DFT results

compound, case, theory, result
intermediate in the aqueous cleavage of the Ge-O bond of Ge(OH)3-OSiH3 (a cluster model of SiGe's oxide) by acid hydrolysis with H3O⁺, "no further explicit waters, etchant at 1 mol/L, associative path; at this point: adduct", ωB97M-V/SMD//B3LYP-D4, Ge-O Wiberg bond order (bond to the leaving group) 0.37; intrinsic atomic orbital charge on the central Ge 1.78 e; intrinsic atomic orbital charge on the leaving O -0.80 e
second intermediate in the aqueous cleavage of the Ge-O bond of Ge(GeH3)3-OH (a cluster model of germanium) by HF2⁻, "3 further explicit waters, etchant at 1 mol/L, associative path; at this point: adduct", ωB97M-V/SMD//B3LYP-D4, Ge-O Wiberg bond order (bond to the leaving group) 0.17; Ge-F Wiberg bond order (new bond) 0.47
second transition state in the aqueous cleavage of the Ge-O bond of Ge(OH)3-OSiH3 (a cluster model of SiGe's oxide) by F⁻, "2 further explicit waters, etchant at 1 mol/L, associative path; at this point: Ge-O breaks", ωB97M-V/SMD//B3LYP-D4, Ge-O Wiberg bond order (bond to the leaving group) 0.10; intrinsic atomic orbital charge on the central Ge 1.80 e; intrinsic atomic orbital charge on the leaving O -1.05 e
the third transition state in the aqueous cleavage of the Ge-O bond of Ge(OH)3-OSiH3 (a cluster model of SiGe's oxide) by water, "2 further explicit waters, in pure water, associative path; at this point: 2 H transfers", ωB97M-V/SMD//B3LYP-D4, Ge-O Wiberg bond order (bond to the leaving group) 0.50; intrinsic atomic orbital charge on the central Ge 1.72 e; intrinsic atomic orbital charge on the leaving O -0.97 e